Calculations on a shorted capacitor of tetragonal (P4mm) BaTiO3 (001) between Co-ended CoAl(001) electrodes (16 cation planes thick, ending in TiO2 below and BaO above, CsCl-type CoAl strained to fit the film, abrupt single-domain model) with r2SCAN+rVV10 (remark: not checked against measurements; carriers spilled into the film in r2SCAN+rVV10, so barriers and fields reflect a pinned band edge, not the interface) yield a top-electrode voltage that equalises the energies of the two polarisation states (to first order) of 0.03 V.
Calculations on a SrRuO3/t-PbTiO3 (P4mm)/SrRuO3 (001) junction with RuO2-terminated electrodes at zero bias (short circuit) (17 cation planes thick, ending in PbO, cubic perovskite SrRuO3 strained to fit the film, abrupt single-domain model, with Ba in place of all the outermost cations at its top interface) with r2SCAN+rVV10 (remark: not checked against measurements; carriers spilled into the film in r2SCAN+rVV10, so barriers and fields reflect a pinned band edge, not the interface) yield a top-electrode voltage that equalises the energies of the two polarisation states (to first order) of 0.02 V.